Calculated properties

CuPt-ordered InAlP₂ in R3m
functional: PBEsol on HSE06 bands with spin–orbit coupling
μn (directional avg., T = 300 K): 317.9 cm2/V·s
mobility of electrons within the basal plane at T = 300 K: 288.6 cm2/V·s
electron mobility μe in the c direction at 300 K: 376.5 cm2/V·s
electron mobility μe in the loading direction at T = 300 K: 376.5 cm2/V·s
electron mobility μe at 300 K averaged over directions normal to the stress axis: 288.6 cm2/V·s
hole mobility μh at 300 K (averaged over directions): 169.2 cm2/V·s
measured: Al0.5In0.5P (alloy, F-43m): electron mobility = 400 cm²/(V s) (1e+17 carriers per cm³, 300 K, n-type, Se-doped)

defect chalcopyrite ZnGa₂S₄ in I4̄
functional: PBEsol on HSE06 bands with spin–orbit coupling
μn (directional avg., T = 300 K): 296.9 cm2/V·s
mobility of electrons within the basal plane at T = 300 K: 311.0 cm2/V·s
electron mobility μe in the c direction at 300 K: 268.8 cm2/V·s
hole mobility μh at 300 K (averaged over directions): 22.12 cm2/V·s
μh,ab (300 K): 22.21 cm2/V·s
hole mobility along the c axis at 300 K: 21.95 cm2/V·s

Y₂ScInN₄ in Cmmm, uniaxial strain ε = -2% along [010]
functional: PBEsol on HSE06 bands with spin–orbit coupling
μn (directional avg., T = 300 K): 243.4 cm2/V·s
electron mobility μe in the loading direction at T = 300 K: 101.8 cm2/V·s
electron mobility μe at 300 K averaged over directions normal to the stress axis: 314.2 cm2/V·s
hole mobility μh at 300 K (averaged over directions): 66.58 cm2/V·s
μp (∥ stress, 300 K): 124.5 cm2/V·s
average hole mobility perpendicular to the stress at 300 K: 37.63 cm2/V·s

Sn₃As₄ in P4̄3m
functional: PBEsol on HSE06 bands with spin–orbit coupling
μn (directional avg., T = 300 K): 2265 cm2/V·s
hole mobility μh at 300 K (averaged over directions): 31.85 cm2/V·s

RbYSeTe in R3m
functional: PBEsol on HSE06 bands with spin–orbit coupling
μn (directional avg., T = 300 K): 31.47 cm2/V·s
mobility of electrons within the basal plane at T = 300 K: 34.99 cm2/V·s
electron mobility μe in the c direction at 300 K: 24.41 cm2/V·s
hole mobility μh at 300 K (averaged over directions): 35.73 cm2/V·s
μh,ab (300 K): 49.62 cm2/V·s
hole mobility along the c axis at 300 K: 7.960 cm2/V·s

greenockite (CdS), uniaxial strain ε = +3% along [0001]
functional: PBEsol on HSE06 bands with spin–orbit coupling
μn (directional avg., T = 300 K): 391.8 cm2/V·s
electron mobility μe in the loading direction at T = 300 K: 413.4 cm2/V·s
electron mobility μe at 300 K averaged over directions normal to the stress axis: 381.0 cm2/V·s
hole mobility μh at 300 K (averaged over directions): 24.13 cm2/V·s
μp (∥ stress, 300 K): 17.96 cm2/V·s
average hole mobility perpendicular to the stress at 300 K: 27.22 cm2/V·s
measured: unstrained CdS (P63mc): electron mobility = 0.034 m²/(V s) (300 K, intrinsic); unstrained CdS (wurtzite, P63mc): hole mobility = 50 cm²/(V s) (300 K)

half-Heusler ZrPtSn, uniaxial strain ε = -1.5% along [001]
functional: PBEsol on HSE06 bands with spin–orbit coupling
μn (directional avg., T = 300 K): 96.02 cm2/V·s
electron mobility μe in the loading direction at T = 300 K: 84.06 cm2/V·s
electron mobility μe at 300 K averaged over directions normal to the stress axis: 102.0 cm2/V·s
hole mobility μh at 300 K (averaged over directions): 166.9 cm2/V·s
μp (∥ stress, 300 K): 185.2 cm2/V·s
average hole mobility perpendicular to the stress at 300 K: 157.8 cm2/V·s

h-BN in P63/mmc, at 2 GPa
functional: PBEsol on HSE06 bands with spin–orbit coupling
μn (directional avg., T = 300 K): 38.80 cm2/V·s
mobility of electrons within the basal plane at T = 300 K: 55.50 cm2/V·s
hole mobility μh at 300 K (averaged over directions): 89.71 cm2/V·s
μh,ab (300 K): 119.1 cm2/V·s
hole mobility along the c axis at 300 K: 30.92 cm2/V·s
measured: BN (hexagonal (h-BN), P63/mmc) at ambient pressure: hole mobility = 20 cm²/(V s); BN (hexagonal, P63/mmc) at ambient pressure: electron mobility = 50 cm²/(V s)

ZnGeP2 in P-4m2
functional: PBEsol on HSE06 bands with spin–orbit coupling
remark: doubtful
μn (directional avg., T = 300 K): 1524 cm2/V·s
mobility of electrons within the basal plane at T = 300 K: 1485 cm2/V·s
electron mobility μe in the c direction at 300 K: 1602 cm2/V·s
hole mobility μh at 300 K (averaged over directions): 354.1 cm2/V·s
μh,ab (300 K): 343.5 cm2/V·s
hole mobility along the c axis at 300 K: 375.3 cm2/V·s
measured: ZnGeP2 (I-42d): hole mobility = 20 cm²/(V s) (1e+13 carriers per cm³, p-type), hole mobility = 20 cm²/(V s) (1e+11 carriers per cm³, 298 K); ZnGeP2 (chalcopyrite, I-42d): hole mobility = 20 cm²/(V s)